Simulation summary

compound & space group & case & method & remark & result \\
\hline
Ge & - & substitutional Se, net charge: +1, unpaired electrons: 1 & DFT-HSE06 & from a small supercell, whose images affect the defect strongly & separation between the selenium atom and each of its 3 nearest germanium atoms 2.60 angstrom; stretching force constant between selenium and each of its 3 nearest germanium atoms 2.1 eV/Å²; interatomic distance r(Se–Ge) to the 4th closest Ge atom 2.60 angstrom; bond-stretching force constant k between Se and its 4th closest Ge atom 3.0 eV/Å² \\
a-In-Ga-Zn-O (In:Ga:Zn = 1:1:2) containing an Cl_i defect & - & charge -1, as a chloride ion, with Cl bonded to Zn at 2.42 Å, Zn at 2.57 Å, Zn at 2.78 Å, In at 2.90 Å & DFT-r2SCAN & a learned potential made the glass & highest harmonic wavenumber of the defect with the host atoms frozen 265 1/cm; Bader effective charge of that Cl -0.70 e \\
reaction Ru(Me-amd)2(CO)2(g) + 2/5 (CH3)3CNH2(g) → Ru(s) + 16/5 CH3NHCHCH2(g) + 2 CO(g) + 3/5 N2(g) & - & Me-amd: N,N'-dimethylacetamidinate & optB88-vdW//rev-vdW-DF2 & this method missed its lab check, putting depositions too far uphill & ΔE$_{elec}$ of reaction 3.89 eV; ΔG at 200 °C with each gas at 1 bar 0.49 eV; ΔG at 300 °C with each gas at 1 bar -0.16 eV; ΔG at 400 °C with each gas at 1 bar -0.81 eV \\
SrAg$_{2}$Si$_{2}$ & #139 & after r2SCAN structural relaxation & r2SCAN + spin-orbit coupling & - & resistivity–mean free path product for transport along a, constant-λ approximation 17.5 ×10⁻¹⁶ Ω m²; ρ₀λ product along c (constant mean free path approximation) 12.5 ×10⁻¹⁶ Ω m²; resistivity times electron mean free path (same λ for all states, from the directional mean of the conductivity) 15.5 ×10⁻¹⁶ Ω m² \\
beta-Ga2O3 & C2/m & vacancy of O, on the O site with 3 Ga neighbours at a mean 1.87 Å, net spin 1 μB at charge +1 and 0 μB at charge 0, in a metastable form at charge +1 & DFT-HSE06 & one charge is never the lowest (negative U); the host also self-traps holes; such energies were too low in their lab check & vertical emission energy for radiative capture of a hole by the defect in charge state 0 0.75 eV; vertical hole photoionization energy of the defect in charge state +1 3.40 eV \\
gas-phase reaction MoOCl4 + cyclo[OSiH2OSiH2] → MoO(OSiH2OSiH2Cl)Cl3 & - & second reactant: a molecular model of a siloxane ring of two Si; surface modeled: silica & transition-state theory with Eckart tunneling on ωB97M-V//ωB97X-D3(BJ) & not checked against measurements; overstated, as the saddle lies below the reactants & log₁₀[k$_{∞}$(100 °C)/(cm³ molec⁻¹ s⁻¹)] -11.2; log₁₀[k$_{∞}$(200 °C)/(cm³ molec⁻¹ s⁻¹)] -11.9; log₁₀[k$_{∞}$(300 °C)/(cm³ molec⁻¹ s⁻¹)] -12.3; log₁₀[k$_{∞}$(400 °C)/(cm³ molec⁻¹ s⁻¹)] -12.6 \\
amorphous HfO2 with 6.7 F per nm² & - & ligand transfer F* + HCl → Cl* + HF, which hands Cl to a top Hf atom (originally bonded to 5 F and 1 O), 1.19 nm² cell & transition-state theory on HSE06-D3(BJ)//r2SCAN+rVV10 & r2SCAN+rVV10 missed its lab check on barriers; a lower path may exist; one patch of a glass that a learned potential made; the barrier may be largely the molecule's release from another site; the products lie above the transition state; the surface is metastable, as it has a lower form & log10 of the gas-surface reaction rate per open site in s⁻¹ at 1 Torr and 150 °C, gas phase as the initial state 2.1; log10 of the gas-surface reaction rate per open site in s⁻¹ at 1 Torr and 250 °C, gas phase as the initial state 2.1; log10 of the gas-surface reaction rate per open site in s⁻¹ at 1 Torr and 350 °C, gas phase as the initial state 2.2 \\
isolated neutral As–W diatomic system & - & head-on approach along the lowest potential curve found, at the stated c.m. energy & scalar-relativistic PBE0 & not checked against measurements & r$_{min}$(E = 300 eV) 0.899 angstrom; r$_{min}$(E = 1000 eV) 0.668 angstrom; r$_{min}$(E = 3000 eV) 0.4941 angstrom \\
theta-Al$_{2}$O$_{3}$ & #12 & missing Al atom, charge 0, spin 3/2, on the Al site with 4 O at a mean 1.77 Å, about C2 symmetry, nucleus: Al with 6 O at 1.85 to 2.02 Å, 1.9 Å from the atom with the most spin, mean of 4 alike & DFT-HSE06 & the ground state is unsure; the isotropic part lacks core polarization & smallest-magnitude principal value of the ²⁷Al hyperfine tensor -7.22 MHz; aluminum-27 A-tensor principal value ranked second by magnitude -8.36 MHz; principal ²⁷Al hyperfine coupling of largest magnitude -8.52 MHz \\
the gas-phase dissociative electron attachment e⁻ + ScCl3(PH3) → ScCl2(PH3)⁻ + Cl & - & - & CCSD(T)//ωB97X-D3(BJ) & not checked against measurements; a ground state's spin is unsure & thermodynamic threshold (T = 0 K) 4.67 eV \\
the gas-phase reaction HfCl4 + cyclo[CH2SiH2CH2SiH2] → Hf(CH2SiH2CH2SiH2Cl)Cl3 & - & second reactant: a molecular model of a carbosilane ring of two Si; surface modeled: a low-k organosilicate & r2SCAN-D4//ωB97X-D3(BJ) & not checked against measurements; the new group bends back onto the metal, which a surface may not allow; the bond is only partly broken in the product & heat of reaction ΔH at 298 K -15.8 kJ mol⁻¹ \\
Al2Lu & Fd-3m & interstitial C & RPBE + defect scattering theory & not checked against measurements & dilute-limit defect resistivity per at.% 22.2 μΩ cm per at.% \\